Simulation summary

Q: What does r2SCAN on r2SCAN+rVV10 geometries give for a surface Al atom (bonded to 3 O, and to O of the adsorbate; 0.1 Å above the adsorbate-free surface's top heavy atom; one of 3 alike) beside intact adsorbed W(CO)6 on bare α-Al2O3(0001) (coverage 0.73 per nm²)?
A: The Bader effective charge of aluminum in the ground state is 2.47 e and the Bader charge of Al with the core hole (hole charge included) is 2.94 e.